trigonal Sr3ScNb2O9 (space group P-3m1) | r²SCAN | 400–700 nm absorption cross section per volume of a sphere in water in the small-particle limit 1.5 μm²/μm³ | 700–1350 nm absorption cross section per volume of a sphere in water in the small-particle limit 22 μm²/μm³